According to HISS, N on O's site near the interface of amorphous Al2O3 on ZnO(11-20) (ZnO side of interface 1, d = 2.3 Å) (remark: one site in one model; the same calculation in HSE06 missed its lab check) has a (+3/+2) charge transition level above the VBM of ZnO of 1.05 eV, a (+2/0) charge transition level above the VBM of ZnO of 1.85 eV and a (0/-1) charge transition level above the VBM of ZnO of 2.15 eV.